ScTiPd₄Al₂ (P4/mmm, tetragonal)
functional: BLYP
heat of formation: -0.85 eV atom⁻¹

Cu₂ZnPbTe₄ (I4̄2m, tetragonal)
functional: PET-OMat-S (machine-learned potential)
bulk elastic modulus: 43 GPa

ordered Si₀.₅Ge₀.₅SSe (P2₁, monoclinic)
functional: rVV10
remark: doubtful
hole conductivity effective mass (directional harmonic mean): 1.570 m₀

ordered TiGa₀.₂Al₀.₈ (P4/mmm, tetragonal)
functional: DFT-r2SCAN
heat of formation: -0.47 eV atom⁻¹

TaNb3P2N2 (Cm)
functional: optB88-vdW
remark: doubtful: it includes the strain energy of another functional's geometry
heat of formation: -1.01 eV atom⁻¹

TiCo₂Al₃ (P4/mmm, tetragonal)
functional: DFT-r2SCAN
intrinsic resistivity at 300 K: 14.0 uOhm cm

Zr₂CN₄ (P3̄m1, trigonal)
functional: r2SCANh+SOC
theoretical smallest direct gap: 3.303 eV

cubic monocalcium silicate perovskite, +3% biaxial strain in the (110) plane
functional: DFT-r2SCAN
theoretical E_g: 4.01 eV

NaPd2 (Fd-3m)
functional: MS-PBEl
heat of formation: -0.14 eV atom⁻¹

Nb₂PtAl₃ (P3m1, trigonal)
functional: DFT-r2SCAN
mean atomic volume: 16.5 Å³/atom

Hf₅BN₄ (I4/m, tetragonal), at 3 GPa
functional: DFT-PBEsol
DOS within ~0.2 eV of E_F: 0.251 states/eV per atom

In3GaP2Sb2 (R3m), +1.2% biaxial strain in the (0001) plane
functional: DFT-r2SCAN
(0001) out-of-plane strain: -0.625 %